crystal & space group & system & functional & remark & result \\
\hline
zinc-blende SiGe & - & cobalt substituting for silicon (Co(Si)), an ordered alloy, charge 0, spin 1/2, about C3v symmetry, nucleus: Co with 4 Ge at 2.35 to 2.40 Å, part of the defect and with the most spin & HSE06 & not checked against measurements; may be spin-contaminated & cobalt-59 electric quadrupole coupling constant eQV_zz/h -46.2 MHz; EFG asymmetry parameter η 0.00 \\
Ge & - & cobalt interstitial defect (Co(i)), at the measured lattice, charge +1, spin 1, about Td symmetry, nucleus: Co with 10 Ge at 2.52 to 2.85 Å, part of the defect and with the most spin & DD-PBE0 on HSE06 geometries & not checked against measurements & cobalt-59 electric quadrupole coupling constant eQV_zz/h 0.00 MHz \\
HfSiO4 & I41/amd & Co on Hf's site, charge -3, spin 1, about C2v symmetry, nucleus: Co with 6 O at 2.15 to 2.28 Å, part of the defect and with the most spin & HSE06 & not checked against measurements & cobalt-59 electric quadrupole coupling constant eQV_zz/h -42.8 MHz; EFG asymmetry parameter η 0.43 \\